Calculated properties

Formula	System	Functional	Remark	Result
the gas-phase dissociative ionization e⁻ + Rh(CO)2(NO) → Rh(CO)(NO)⁺ + CO + 2 e⁻	-	CCSD(T)//ωB97X-D3(BJ)	not checked against measurements; some of this molecule's thresholds have a large triples correction; spin-contaminated	thermochemical threshold energy at 0 K 9.74 eV
alpha-cristobalite SiO2 (101) surface, single silanol coverage 4.9 /nm²	reaction O-HfCl3* + iPrOH → O-HfCl2(OiPr)* + HCl (co-reactant's ligand exchange; following O-H* + HfCl4 → O-HfCl3* + HCl; the grafted Hf is bonded to one O and one OH of the surface), 1.63 nm² cell	r2SCAN+rVV10	-	Bader charge of the reacting Hf atom at the transition state 2.61 e; Bader charge of the reacting Cl atom at the transition state -0.69 e; Bader charge of the reacting O atom at the transition state -1.21 e; Bader charge of the reacting H atom at the transition state 0.58 e
otherwise H-covered Si(001)-2×1	reaction Si2H6(g) → Si2H5* + H* (dissociative adsorption) at the two atoms of one dimer (bare Ge and bare Ge), 2.36 nm² cell	HSE06-D3(BJ)//r2SCAN+rVV10	not checked against measurements	adsorption energy before reaction (negative if bound) -0.58 eV; reaction energy (from the separated reactants to the product) -2.05 eV
clean cobalt (0001) surface	ordered monolayer of the sulfonic acid C18H38O3S (R-SO3H → RSO3* + ½ H2, R = octadecyl), 4.76 molecules per nm², 1 per cell	r2SCAN+rVV10 on rev-vdW-DF2 geometries	not checked against measurements	reaction energy per molecule (from the uncoated surface and the gas, negative if favourable) -2.92 eV; work function of the uncoated surface 5.10 eV
a 5-layer stack of WSe2 in AbA BcB CaC AbA BaB stacking	sites lettered from the bottom, anions in capitals	HSE06 on r2SCAN+rVV10 geometries	not checked against measurements	conduction band minimum relative to the vacuum above (at 0.53 of the way from Γ to K) -3.656 eV; share of the conduction band minimum on layer 1 from the bottom 22 %; share of the conduction band minimum on layer 2 from the bottom 36 %; share of the conduction band minimum on layer 3 from the bottom 26 %; share of the conduction band minimum on layer 4 from the bottom 12 %; share of the conduction band minimum on layer 5 from the bottom 4 %
amorphous indium gallium zinc oxide with an atomic ratio of In:Ga:Zn = 1:1:2	O atom (of a hydroxyl; neighbours Zn at 2.10 Å (which has 4 O), In at 2.18 Å (6 O), In at 2.35 Å (5 O); H at 0.996 Å; 1.0 Å from the defect) at interstitial H (charge +1; as a hydroxyl; nearest metals Zn at 2.2 Å, Zn at 2.5 Å, In at 2.6 Å, In at 2.8 Å and In at 2.8 Å)	HSE06 on r2SCAN geometries	such values missed their lab check; a learned potential made the glass	quadrupole coupling C_Q of ¹⁷O -4.28 MHz; field-gradient asymmetry η 0.59
AlCl3···SiHCl3 precursor complex on the gas-phase silylation pathway to Al(SiCl3)Cl2 + HCl	singlet	ωB97X-D3(BJ)	-	Al-Cl distance (bond that the reaction breaks) 2.10 Å; Al-Cl Mayer bond order (bond that the reaction breaks) 1.16; H-Si distance (bond that the reaction breaks) 1.46 Å; H-Si Mayer bond order (bond that the reaction breaks) 0.94; Al-Si distance (bond that the reaction forms) 3.48 Å; Al-Si Mayer bond order (bond that the reaction forms) 0.03
unsupported (101) nanosheet comprising 8 cationic layers of orthorhombic Pca21-HfO2	polar axis c, at -1.5% biaxial strain, bare, faces named by its polarization as cut	r2SCAN+rVV10	this method missed its lab check; the film left that phase as it relaxed, and what it became depends on the search	change from the bulk in the spacing between cation layers 1 and 2 (counted from the polarization's positive face) -9.2 %; change from the bulk in the spacing between cation layers 2 and 3 (counted from the polarization's positive face) 8.1 %; change from the bulk in the spacing between cation layers 3 and 4 (counted from the polarization's positive face) 8.6 %; change from the bulk in the spacing between cation layers 4 and 5 (counted from the polarization's positive face) 5.2 %; change from the bulk in the spacing between cation layers 5 and 6 (counted from the polarization's positive face) 8.6 %; change from the bulk in the spacing between cation layers 6 and 7 (counted from the polarization's positive face) 8.1 %